DFT results

## amorphous In-Ga-Zn oxide (In:Ga:Zn = 10:1:1), In atom (bonded to 5 O; to 6 O without the defect; 2.25 Å from the defect) at an O vacancy with one H 2.5 Å away (charge -1; as H on metal; the missing O was bonded to 2 In and 1 Ga; the metals nearest to the vacant site are In at 1.4 Å, Ga at 1.6 Å, In at 2.2 Å, In at 3.2 Å and In at 3.5 Å)
r²SCAN results
remark: such values missed their lab check, which had only other elements; a learned potential made the glass; metals trap two of the electrons, and in HSE06 such forms are almost never as stable as charge +1
QCC C_Q for In-115: 192 MHz
EFG tensor asymmetry: 0.87

## amorphous In-Ga oxide (In:Ga = 3:1), In atom (bonded to 6 O at 2.10 to 2.36 Å) (the 2nd highest in coupling of 3 such), defect-free, quenched sample 8
r²SCAN results
remark: such values missed their lab check, which had only other elements; a learned potential made the glass
QCC C_Q for In-115: -180 MHz
EFG tensor asymmetry: 0.83

## amorphous In2O3, In atom (bonded to 6 O at 2.11 to 2.27 Å), defect-free, quenched sample 5
r²SCAN results
remark: such values missed their lab check, which had only other elements; a learned potential made the glass
QCC C_Q for In-115: -142 MHz
EFG tensor asymmetry: 0.45

## indium gallium oxide (amorphous, 2 In per 1 Ga), In atom (bonded to 6 O at 2.10 to 2.33 Å), defect-free, quenched sample 4
HSE06 on r²SCAN geometries results
remark: such values missed their lab check, which had only other elements; a learned potential made the glass
QCC C_Q for In-115: -156 MHz

## amorphous In-Ga oxide (In:Ga = 1:2), In atom (with a share of the trapped electrons; neighbours O at 2.10, 2.10 and 2.14 Å; nearest metal Ga at 2.54 Å; 4.96 Å from the defect) at interstitial H (charge -1; as a hydroxyl; nearest metals Ga at 2.4 Å, Ga at 2.4 Å, Ga at 2.5 Å, In at 2.6 Å and Ga at 3.1 Å)
HSE06 on r²SCAN geometries results
remark: such values missed their lab check, which had only other elements; a learned potential made the glass; metals trap two of the electrons, and in HSE06 such forms are almost never as stable as charge +1; includes a lasting rearrangement of the glass
QCC C_Q for In-115: -337 MHz
EFG tensor asymmetry: 0.74

## amorphous indium gallium zinc oxide with an atomic ratio of In:Ga:Zn = 4:1:1, In atom (bonded to 6 O; 3.94 Å from the defect) at interstitial H (charge +1; as a hydroxyl; nearest metals Zn at 2.3 Å, Ga at 2.5 Å, In at 2.6 Å, In at 3.4 Å and In at 3.4 Å)
HSE06 on r²SCAN geometries results
remark: such values missed their lab check, which had only other elements; a learned potential made the glass; includes a lasting rearrangement of the glass
QCC C_Q for In-115: -244 MHz

## amorphous indium gallium zinc oxide with an atomic ratio of In:Ga:Zn = 1:1:2, In atom (with a share of the trapped electrons; neighbours O at 2.13, 2.18, 2.24 and 2.39 Å; nearest metal Ga at 2.73 Å; 1.68 Å from the defect) at an O vacancy (charge 0; the missing O was bonded to 2 In and 1 Ga; nearest metals Ga at 1.5 Å, In at 1.7 Å, In at 2.2 Å, Ga at 3.3 Å and Ga at 3.5 Å)
r²SCAN results
remark: such values missed their lab check, which had only other elements; a learned potential made the glass
QCC C_Q for In-115: -233 MHz
EFG tensor asymmetry: 0.25

## amorphous In-Zn oxide (In:Zn = 5:1), In atom (bonded to 5 O; 2.86 Å from the defect) at an O vacancy (charge +2; the missing O was bonded to 2 In and 1 Zn; nearest metals Zn at 2.3 Å, In at 2.5 Å, In at 2.9 Å, Zn at 3.2 Å and In at 3.2 Å)
LAK on r²SCAN geometries results
remark: such values missed their lab check, which had only other elements; a learned potential made the glass
QCC C_Q for In-115: 340 MHz

## amorphous indium gallium zinc oxide with an atomic ratio of In:Ga:Zn = 3:1:2, In atom (bonded to 6 O; 3.87 Å from the defect) at an O vacancy (charge 0; the missing O was bonded to 1 In and 2 Zn; nearest metals Zn at 1.7 Å, Zn at 1.8 Å, In at 1.8 Å, In at 3.2 Å and Ga at 3.5 Å)
LAK on r²SCAN geometries results
remark: such values missed their lab check, which had only other elements; a learned potential made the glass
QCC C_Q for In-115: -106 MHz

## reduced-density amorphous InGaZnO₄ (ρ = 5.53 g cm⁻³), In atom (bonded to 6 O; 3.57 Å from the defect) at an O vacancy holding two H (charge 0; as two H on metals; the missing O was bonded to 3 In and 1 Ga; nearest metals Ga at 1.9 Å, In at 2.3 Å, In at 2.4 Å, In at 2.8 Å and Zn at 3.3 Å)
LAK on r²SCAN geometries results
remark: such values missed their lab check, which had only other elements; a learned potential made the glass; includes a lasting rearrangement of the glass
QCC C_Q for In-115: 96 MHz

## amorphous indium gallium zinc oxide with an atomic ratio of In:Ga:Zn = 1:4:1, In atom (bonded to 5 O; 3.67 Å from the defect) at an O vacancy holding one H (charge +1; as H on metal; the missing O was bonded to 3 Ga; nearest metals Ga at 1.8 Å, Ga at 2.0 Å, Ga at 2.5 Å, Ga at 3.4 Å and In at 3.6 Å)
LAK on r²SCAN geometries results
remark: such values missed their lab check, which had only other elements; a learned potential made the glass
QCC C_Q for In-115: -301 MHz

## amorphous indium gallium zinc oxide with an atomic ratio of In:Ga:Zn = 3:2:1, In atom (bonded to 6 O; 3.02 Å from the defect) at interstitial H (charge -1; as a hydroxyl; nearest metals Ga at 2.3 Å, In at 2.5 Å, Ga at 2.5 Å, In at 2.6 Å and In at 2.9 Å)
HSE06 on r²SCAN geometries results
remark: such values missed their lab check, which had only other elements; a learned potential made the glass; metals trap two of the electrons, and in HSE06 such forms are almost never as stable as charge +1; includes a lasting rearrangement of the glass; the sign means little, as η is near 1
QCC C_Q for In-115: 117 MHz

## amorphous In-Zn oxide (In:Zn = 2:1), In atom (bonded to 6 O; 3.49 Å from the defect) at interstitial H (charge -1; as a hydroxyl; nearest metals Zn at 2.2 Å, In at 2.3 Å, In at 2.4 Å, In at 2.6 Å and Zn at 2.7 Å)
r²SCAN results
remark: such values missed their lab check, which had only other elements; a learned potential made the glass; it may ionize in a larger cell; metals trap two of the electrons, and in HSE06 such forms are almost never as stable as charge +1; includes a lasting rearrangement of the glass
QCC C_Q for In-115: 147 MHz
EFG tensor asymmetry: 0.60

## indium gallium oxide (amorphous, 1 In per 5 Ga), In atom (bonded to 6 O; 3.79 Å from the defect) at an O vacancy holding two H (charge 0; as two H on metals; the missing O was bonded to 1 In and 2 Ga; nearest metals Ga at 1.6 Å, Ga at 2.1 Å, In at 2.4 Å, Ga at 3.2 Å and Ga at 3.6 Å)
r²SCAN results
remark: such values missed their lab check, which had only other elements; a learned potential made the glass
QCC C_Q for In-115: -209 MHz
EFG tensor asymmetry: 0.81

## amorphous In-Zn oxide (In:Zn = 1:1), In atom (bonded to 5 O; 2.56 Å from the defect) at an O vacancy holding one H (charge -1; as H on metal; the missing O was bonded to 1 In and 3 Zn; nearest metals Zn at 2.2 Å, Zn at 2.2 Å, Zn at 2.2 Å, In at 2.3 Å and Zn at 2.7 Å)
HSE06 on r²SCAN geometries results
remark: such values missed their lab check, which had only other elements; a learned potential made the glass; it may ionize in a larger cell; metals trap two of the electrons, and in HSE06 such forms are almost never as stable as charge +1
QCC C_Q for In-115: 278 MHz

## amorphous In-Zn oxide (In:Zn = 1:2), In atom (bonded to 5 O; 3.28 Å from the defect) at an O vacancy (charge 0; the missing O was bonded to 5 Zn; nearest metals Zn at 1.7 Å, Zn at 1.8 Å, Zn at 2.0 Å, Zn at 2.1 Å and Zn at 2.5 Å)
r²SCAN results
remark: such values missed their lab check, which had only other elements; a learned potential made the glass; it may ionize in a larger cell
QCC C_Q for In-115: -179 MHz
EFG tensor asymmetry: 0.79

## amorphous indium gallium zinc oxide with an atomic ratio of In:Ga:Zn = 2:1:3, In atom (bonded to 5 O; to 4 O without the defect; 2.52 Å from the defect) at interstitial H (charge -1; as a hydroxyl; nearest metals In at 2.5 Å, In at 2.5 Å, Zn at 2.9 Å, In at 2.9 Å and Zn at 3.0 Å)
HSE06 on r²SCAN geometries results
remark: such values missed their lab check, which had only other elements; a learned potential made the glass; metals trap two of the electrons, and in HSE06 such forms are almost never as stable as charge +1; includes a lasting rearrangement of the glass
QCC C_Q for In-115: -146 MHz

## indium gallium oxide (amorphous, 1 In per 1 Ga), In atom (bonded to 6 O; 3.66 Å from the defect) at an O vacancy holding two H (charge 0; as two H on metals; the missing O was bonded to 3 In and 1 Ga; nearest metals In at 1.9 Å, In at 2.1 Å, Ga at 2.4 Å, In at 2.5 Å and In at 3.9 Å)
HSE06 on r²SCAN geometries results
remark: such values missed their lab check, which had only other elements; a learned potential made the glass
QCC C_Q for In-115: -86 MHz

## indium zinc oxide (amorphous, 1 In per 5 Zn), In atom (bonded to 5 O; 3.38 Å from the defect) at an O vacancy with one H 2.7 Å away (charge -1; as H on metal; the missing O was bonded to 4 Zn; the metals nearest to the vacant site are Zn at 1.6 Å, Zn at 1.7 Å, Zn at 1.7 Å, Zn at 2.8 Å and Zn at 3.1 Å)
LAK on r²SCAN geometries results
remark: such values missed their lab check, which had only other elements; a learned potential made the glass; metals trap two of the electrons, and in HSE06 such forms are almost never as stable as charge +1
QCC C_Q for In-115: 362 MHz

## amorphous indium gallium zinc oxide with an atomic ratio of In:Ga:Zn = 2:3:1, In atom (bonded to 6 O at 2.14 to 2.43 Å), defect-free, quenched sample 5
HSE06 on r²SCAN geometries results
remark: such values missed their lab check, which had only other elements; a learned potential made the glass
QCC C_Q for In-115: 227 MHz